First-principles data

Crystal; Symmetry; Case; measured; Functional; Remark; Result
CrRh3; Pm-3m, cubic; -; -; LDA; -; "average DOS within approximately ±0.2 eV of the Fermi level 0.883 states/eV per atom; Fermi-surface average of vF 4.899 10⁵ m/s; spin polarisation of the electronic states near the Fermi level 39.81 %; largest local magnetic moment (spin contribution) 1.448 Bohr magnetons"
wurtzite beryllium sulphide; -; biaxial ε∥ = +1.5%, (11-20) plane; unstrained BeS (cubic, F-43m): density 2.36 g/cm³ (298 K); r²SCAN; -; "unit-cell parameter a 3.470 Å; c 5.751 Å; ρ 2.299 g/cm^3; mean nearest-neighbour distance 2.116 Å; shortest bond length from Be to its first coordination sphere 2.116 Å; d_max from Be to its first coordination shell 2.147 Å"
Sr2SSe; R3m, rhombohedral; -; -; HSE; -; theoretical energy band gap 3.31 eV
PtAgCu2; P2/m, monoclinic; -; -; LDA; -; "average DOS within approximately ±0.2 eV of the Fermi level 0.333 states/eV per atom; Fermi-surface average of vF 7.431 10⁵ m/s"
Sc2InAlN4; R-3m, rhombohedral; -; -; GGA-PBEsol; -; static dielectric constant ε0 36.6
Zr6Ta3Ir2Rh; Cmmm, orthorhombic; biaxial ε∥ = +2.25%, (100) plane; -; GGA-PBEsol; -; theoretical energy band gap 0.00 eV
In2Al2AsSb3; P-4m2; -; -; HSE; -; theoretical Eg (direct) 0.970 eV
Zn2SnSe4; I-4, tetragonal; -; -; DD-RSH-CAM; -; theoretical energy band gap 2.05 eV
TaPd2Pt; P4/mmm; on the lattice of VPd2Pt; -; r²SCAN; -; "mean nearest-neighbour distance 2.729 Å; Ta-site bond length averaged over the 12 nearest neighbours 2.745 Å"
YScAl2N4; P2/m, monoclinic; -; -; GGA-PBEsol; doubtful; me* 0.34 m0
RbKAlF5; Pmmm, orthorhombic; -; -; r²SCAN+D3(BJ); -; "softest optical mode frequency at q = 0 (negative if unstable) 75.33 cm-1; relative permittivity εr (electronic contribution, averaged over directions) 1.852; directionally averaged long-wavelength refractive index 1.361"
Sr2Ru4Si2AsP; Amm2; -1% uniaxial strain along [010]; -; MACE-MPA-0 (machine-learned potential); -; "strain energy 1.329 meV/atom; stress along the uniaxial loading direction (positive for tension) -2.284 GPa"
In3GaSe3S; Cm, monoclinic; -; -; LDA; -; theoretical energy band gap 0.37 eV
AgPbBr3; Pm, monoclinic; -; -; LDA; doubtful; me* 0.38 m0
Sr3PbS4; Pmmm, orthorhombic; -; -; PET-MAD-S 1.6 (machine-learned potential); -; formation energy from the elements -2.06 eV/atom
Ba2Mg3Al; R-3m, rhombohedral; -; -; AM05; -; average DOS within approximately ±0.2 eV of the Fermi level 0.835 states/eV per atom
Cs2KCo3Se6; C2/m, monoclinic; biaxial ε∥ = -1.2%, (100) plane; -; MACE-MPA-0 (machine-learned potential); -; average volume per atom 22.9 Å3/atom
Au4AgSn3; Pmm2, orthorhombic; uniaxial [001] strain of +1%; -; HSE; -; theoretical energy band gap 0.00 eV
Al4Sb3As; R-3m, rhombohedral; -; -; GGA-PBEsol; without LO-TO splitting; top zone-centre optical mode 278 cm-1
Ti3NbPd8; C2/m, monoclinic; -; -; GGA-PBEsol; -; softest optical mode frequency at q = 0 (negative if unstable) 44.39 cm-1
CsKCd2P2; C2/m; -; -; HSE; -; theoretical energy band gap 1.02 eV
CsBiSTe; R3m, rhombohedral; -; -; PBEsol+D3(BJ); doubtful: it includes the strain energy of another functional's geometry; formation energy from the elements -0.75 eV/atom
HfTi4Mn; C2/m; -3.6% biaxial strain in the (001) plane; -; r²SCAN; without LO-TO splitting; top zone-centre optical mode 322 cm-1
HfS2; R-3m; -; -; r²SCAN+rVV10; -; average volume per atom 22.9 Å3/atom